Calculated properties

We ran DD-PBE0 on HSE06 geometries on C at the Si position paired with Ti at the Si position (C_{Si}–Ti_{Si}) in beta-silicon nitride [P63/m] (charge -3, spin 1/2, about C1 symmetry, nucleus: Si with 4 N at 1.67 to 1.76 Å, 3.32 Å from the atom with the most spin) (remark: the isotropic part lacks core polarization) and found that its Si-29 contact hyperfine constant is -22.5 MHz and its anisotropic ²⁹Si hyperfine constant b (A∥ = a + 2b) is -1.42 MHz. We ran DD-PBE0 on HSE06 geometries on a substitutional Au impurity paired with an interstitial Fe atom (Au_{Si}–Fe_{i}) in c-silicon (charge -1, spin 2, about Cs symmetry, nucleus: Si with 4 Si at 2.33 to 2.43 Å and 1 Fe at 2.41 Å, 2.41 Å from the atom with the most spin, mean of 2 alike) (remark: the ground state is unsure; the isotropic part lacks core polarization) and found that its Si-29 contact hyperfine constant is 3.07 MHz and its anisotropic ²⁹Si hyperfine constant b (A∥ = a + 2b) is 1.45 MHz. We ran r²SCAN on HSE06 geometries on As at the Si position paired with Ti at the Si position (As_{Si}–Ti_{Si}) in 4H-silicon carbide [P63mc] (4H polytype, charge 0, spin 1/2, on the hexagonal site of Si and the quasi-cubic site of Si, about Cs symmetry, nucleus: Si with 4 C at 1.83 to 1.90 Å, 3.11 Å from the atom with the most spin, mean of 2 alike) (remark: rough, as it's sensitive to the k-mesh; the isotropic part lacks core polarization) and found that its Si-29 contact hyperfine constant is -24.8 MHz and its anisotropic ²⁹Si hyperfine constant b (A∥ = a + 2b) is -1.20 MHz. When Y at the Si position (Y_{Si}) in zincblende Si0.5Ge0.5 (an ordered alloy, charge 0, spin 1/2, about Cs symmetry, nucleus: Si with 4 Ge at 2.39 to 2.40 Å, 5.5 Å from the atom with the most spin, mean of 3 alike) is calculated with r²SCAN on HSE06 geometries (remark: sensitive to the k-mesh; rough, as it's sensitive to the k-mesh; the isotropic part lacks core polarization), the Si-29 contact hyperfine constant is -25.4 MHz and the anisotropic ²⁹Si hyperfine constant b (A∥ = a + 2b) is -3.64 MHz.